DFT results

compound & space group & case & method & result \\
\hline
AuAg4Sn & P-1, #2 & - & vdW-DF2 & mean density of states in a window of roughly ±0.4 eV centred on E_F 0.287 states/eV per atom \\
Co6GaAl5 & Cmmm & (010) surface, 12.0 Å film & r²SCAN & mean density of states in a window of roughly ±0.2 eV centred on E_F 0.473 states/eV per atom \\
Pb3SnS4 & Amm2, #38 & neutral antisite Sn on the S sublattice (Sn(S)) (next to 5 Pb), 24 atoms per supercell & r²SCAN+rVV10 & avg. 1NN radial relaxation around the defect (+ outward, − inward) 0.085 angstrom; maximum host-atom displacement 0.166 angstrom \\
Cd2Hg2STe3 & Cm, #8 & (010) slab, 11.2 Å thin film & PBEsol & valence band maximum below the vacuum level 5.18 eV \\
FePd2Cu & I4/mmm, #139 & - & LDA (VWN) & mean density of states in a window of roughly ±0.2 eV centred on E_F 0.531 states/eV per atom; ⟨v_F⟩ 4.254 10⁵ m/s; near-E_F spin polarization -49.54 %; largest atomic spin magnetic moment 3.108 Bohr magnetons \\
Y6NiBr10 & P-1 & (010) surface, 8.1 Å film & HISS & theoretical smallest valence-to-conduction band gap at the same k-point 1.309 eV \\
HfZrTiS3Se3 & R3 & - & rev-vdW-DF2 & median energy of optical excitations 1.836 eV; enthalpy of mixing ΔH_mix from the R3 end members Zr2TiS3Se3 and Hf2TiS3Se3 0.112 meV/atom \\
Zr3NbN4 & R-3m, #166 & (11-20) slab, 4.8 Å thin film & r²SCAN & E_surf 2.76 J m-2 \\